DFT results

Ca1 P4 Pd4 Sr3 in Pmm2 by GGA-PBEsol (remark: doubtful: the cell and its end members may not have kept one structure) => energy of mixing from CaPdP and SrPdP in the Pmc21 structure 7.636 meV/atom